r2SCAN predicts that LiRhTl2 (P4/mmm) (remark: the magnetic order is undecided) has a largest atomic moment of 0.26 μB, a magnetisation of 0.04 T, a size of the spin polarisation at Fermi level of 22 % and a lead of parallel spins over the best other order of 2 meV per magnetic atom. r2SCAN+U+rVV10 gives FeMnF4 (I4_1md) a density of 4.11 g/cm³ and an energy above competing phases of 5 meV/atom. PBEsol gives CeB6 (cerium hexaboride) (Pm-3m) an energy to lift an f electron into the empty bands, in the Hubbard-I limit of 3.1 eV. r2SCAN with spin-orbit coupling gives Ag2AcLaAs4 (Cm) a mean spin splitting at the Fermi level in r2SCAN of 37 meV. r2SCAN predicts that AlHo3S6 (R3) has a formation energy of -2.04 eV per atom. GW (G0W0@r2SCAN) predicts that cubic sodium monosulfide (start: r²SCAN) has a calculated band gap of 4.73 eV. r2SCAN gives Sr2BaF6 (P-3m1) a volume of 17.4 Å³ per atom. r2SCAN predicts that IrYLu2 (Pnma) has a formation energy of -0.64 eV per atom. r2SCAN predicts that PdTh6Si2 (I4/mcm) has a magnetic moment of 0.00 μB per atom. r2SCAN+rVV10 gives cubic cesium metatantalate a formation energy of -2.71 eV per atom. PBE gives VSrCs2I6 (P2_1/c) a formation energy of -1.26 eV per atom. PBE gives RbEuF3 (Pnma) a volume of 21.2 Å³ per atom. r2SCAN gives CaRuRhP2 (P4/nmm) a formation energy of -1.03 eV per atom. r2SCAN predicts that BaYO4B (P-6) has a calculated band gap of 4.44 eV. r2SCAN+rVV10 predicts that In2Zn3S6 (P3m1) has a formation energy of -0.81 eV per atom. r2SCAN+U predicts that FeRb2F7 (I4/mmm) has a density of 3.72 g/cm³ and an energy above competing phases of 62 meV/atom.